Calculated properties

compound	space group	theory	remark	result
Sr4Hg3Ga	Pmm2	rVV10	doubtful: it includes the strain energy of another functional's geometry	formation energy -0.47 eV per atom
WCo2Ni	P4/mmm	HSE06 hybrid DFT	-	mean carrier speed at the Fermi energy 4.545 10⁵ m/s